{"formula": "bare (0001) face of ruthenium", "case": "reaction Ta(NMe2)5 → C10H29N5Ta* + H* (by C-H scission; Ta(NMe2)5 = pentakis(dimethylamido)tantalum) at a full inhibitor layer of bis(dimethylamino)dimethylsilane (bound by SiMe2(NMe2)2 → SiC6H17N2* + ½ H2; 1.9 per nm²), cell footprint 1.57 nm²", "xc": "r²SCAN+rVV10", "remark": "an unconfirmed saddle; the inhibitors move aside, over an unknown barrier", "Bader charge of the reacting Ru atom at the transition state [e]": -0.07, "Bader charge of the reacting C atom at the transition state [e]": 0.57, "Bader charge of the reacting H atom at the transition state [e]": -0.22}